Computed values

[SevenNet-l3i5 (machine-learned potential)] β-cobalt metal, (111) surface, 8.0-Å-thick slab: surface energy γ = 1.89 J/m2; vs observed: Co (Fm-3m): mean surface energy = 2.282 J/m² (high temperature, near melting point)
[PBEsol] Cu4OSe [P-43m], (110) surface, 6.6 Å film: surface energy γ = 0.44 J/m2
[PET-OMat-S (machine-learned potential)] ordered Ta0.5Nb0.5C [C2/m, No. 12], (010) surface, 4.7-Å-thick slab: surface energy γ = 2.98 J/m2
[WC] WMoSi4 [C2/m], (100) surface, 7.9 Å film (remark: doubtful: it includes the strain energy of another functional's geometry): surface energy γ = 2.55 J/m2